Simulation summary

- cubic Laves phase LaRh2: HSE06 lattice constant a 7.622 Å [lab value: a = 7.64 Å (C15 Cu2Mg type)]
- monoclinic Fe4Al13: r²SCANh spin moment of Fe 1.94 μB
- cubic diamond (C): revTPSS (remark: the same as without the splitting, since it has no polar mode) highest phonon at Γ with LO-TO splitting 1301 cm⁻¹ [lab value: zone-centre LO phonon 1333 cm⁻¹ (diamond, 300 K)]
- chalcopyrite ZnSnAs2 in I-42d: r²SCAN0 calculated least direct gap 1.59 eV [lab value: band gap 0.7 eV]